Computed values

C12H14N2O3S (P-1) | r²SCAN+rVV10 | electrons per atom (filled shells, N 2p) 3.7 | band centre from the valence band top (filled shells, N 2p) -4.92 eV | electrons per atom (filled shells, S 3p) 1.3 | band centre from the valence band top (filled shells, S 3p) -7.54 eV